Calculated properties

compound & symmetry & case & functional & remark & density of electronic states g(E) within roughly 0.4 eV on either side of the Fermi level [states/eV per atom] \\
\hline
Ga2NP & P3m1 & under -4.5% of biaxial strain in the (0001) plane & DFT-PBE & doubtful & 0.092 \\